Computed values

Compound	Space group	Case	Functional	Remark	Surface energy [J/m²]
NbTiC	P3m1, no. 156	(10-12) surface	r2SCAN	-	2.2
ScBeLa3S7	P63, no. 173	(21-31) surface	r2SCAN	-	0.7
Al2NbTi3C2	P3m1, no. 156	(0001) surface	LDA	-	2.2
Y8Si11	Imm2	(123) surface	PBEsol	-	1.2
Ti3Pd	Pm-3n	(321) surface	r2SCAN	-	2.1
Be2Pt3	P-3m1, no. 164	(02-21) surface	r2SCAN	-	2.2
ordered Ag2Te0.5Se0.5	P21, no. 4	(1 1 0) surface	r2SCAN	perhaps lowered by a distortion	0.3
gamma-Ag5Li8	-	(1 0 0) surface	r2SCAN	-	0.7
Sn2GaNb5	I4/mcm, no. 140	(1 0 1) surface	r2SCAN	-	1.9
MnGa3(NO2)4(NO3)16	P1	(11-1) surface	r2SCAN+rVV10	perhaps lowered by a distortion	0.2
Fe8Mn	I4/mmm, no. 139	(3 1 0) surface	r2SCAN	-	2.4
Cs2TeO4	Pnma	(112) surface	r2SCAN+rVV10	-	0.4
HfWO4	Cmmm	(130) surface	r2SCAN	-	1.4
GaBiO3	R3m, no. 160	(10-11) surface	r2SCAN	may be polar	1.0
ZnCu2GeTe3S	Cm, no. 8	(0 2 1) surface	r2SCAN	-	0.4
Mg3TeSe2	Cmc21	(310) surface	r2SCAN+rVV10	-	0.5